Calculated properties

With HSEsol, we obtain for monoclinic AlLiP2S6 (C2/c) a calculated band gap of 3.69 eV.